Computed values

## MgZnBiSbN4 [I-4m2]
MACE-MPA-0 (machine-learned potential) results
elastic constant C44: 60.07 GPa
highest zone-centre vibration of the computed cell: 426.3 cm⁻¹

## tetragonal thallium indium ditelluride
DFT-r2SCAN results
elastic constant C44: 13.05 GPa
Poisson's ratio (Hill average): 0.261
longitudinal speed of sound in a polycrystal: 2.404 km/s
transverse speed of sound in a polycrystal: 1.367 km/s
elastic Debye temperature: 139.5 K
experimental value: Debye temperature = 148 K (TlSe type)

## lithium gallium selenide [No. 160]
PET-OMAD-S+D3(BJ) (machine-learned potential) results
elastic constant C44: 10.70 GPa
Poisson's ratio (Hill average): 0.334
longitudinal speed of sound in a polycrystal: 3.656 km/s
transverse speed of sound in a polycrystal: 1.824 km/s
elastic Debye temperature: 218.0 K

## ordered Ga0.5Al0.5As0.5Sb0.5 [No. 160]
DFT-PBE results
remark: doubtful
elastic constant C44: 28.42 GPa
Poisson's ratio (Hill average): 0.258
Vickers hardness (empirical estimate): 4.565 GPa
longitudinal speed of sound in a polycrystal: 4.533 km/s
transverse speed of sound in a polycrystal: 2.590 km/s
elastic Debye temperature: 285.5 K